bare CaO(100), reaction Ca(OCH3)2* + 2 H* (on O) → Ca vacancy holding 2 H + Ca(OCH3)2(g) at a top Ca atom (originally bonded to 5 O), 1.37 nm² cell / ωB97M-V//r2SCAN+rVV10 (remark: not checked against measurements) / desorption energy of the etch product: 4.23 eV
(111) facet of BaF2, reaction Ba(OCH3)2* → Ba vacancy + Ba(OCH3)2(g) at a top Ba atom (originally bonded to 7 F), 1.48 nm² surface cell / r2SCAN+rVV10 (remark: not checked against measurements) / desorption energy of the etch product: 5.72 eV
FeCl2(10-14), reaction Fe(CO)2* + 2 Cl* → Fe vacancy + FeCl2(CO)2(g) at a top Fe atom (originally bonded to 5 Cl), 1.50 nm² cell / RPBE//r2SCAN+rVV10 (remark: not checked against measurements; includes a rearrangement of the surface; its electronic state is in doubt; the vacancy's form may be peculiar to r2SCAN+rVV10) / desorption energy of the etch product: -0.73 eV
β-ZrF4 (100) surface, reaction Zr(N2H4)2* + 4 F* → Zr vacancy + ZrF4(N2H4)2(g) at a top Zr atom (originally bonded to 6 F), 1.54 nm² surface cell / HSE06-D3(BJ)//r2SCAN+rVV10 (remark: not checked against measurements; a state may be metastable) / desorption energy of the etch product: 3.89 eV
Cl-terminated (-111) surface of monoclinic HfO2 with 9.2 Cl atoms per nm², reaction Hf(CH3COO)2* + 2 Cl* → Hf vacancy + HfCl2(CH3COO)2(g) at a top Hf atom (originally bonded to 4 O and 3 Cl), 1.31 nm² surface cell / rev-vdW-DF2//r2SCAN+rVV10 (remark: not checked against measurements; includes the strain of a crowded layer; may include a rearrangement of the surface) / desorption energy of the etch product: 2.31 eV
bare NiO(100) surface, reaction NiCl2(CO)* + 2 H* (on O) → Ni vacancy holding 2 H + NiCl2(CO)(g) at a top Ni atom (originally bonded to 5 O), 1.38 nm² surface cell / rev-vdW-DF2//r2SCAN+rVV10 (remark: not checked against measurements; a state may be metastable; another spin state is close in energy) / desorption energy of the etch product: 3.11 eV
α-AlF3(01-12) at its sixfold-coordinated site, reaction Al(acac)* + 2 F* → Al vacancy + AlF2(acac)(g) at a top Al atom (originally bonded to 6 F), 1.92 nm² surface cell / rev-vdW-DF2//r2SCAN+rVV10 (remark: not checked against measurements) / desorption energy of the etch product: 4.82 eV
F-terminated bixbyite Y2O3(111) (3.1 F nm⁻²), reaction Y(TMEDA)* + 3 F* → Y vacancy + YF3(TMEDA)(g) (TMEDA = tetramethylethylenediamine) at a top Y atom (originally bonded to 3 O and 3 F), 1.94 nm² surface cell / RPBE//r2SCAN+rVV10 (remark: not checked against measurements) / desorption energy of the etch product: 4.00 eV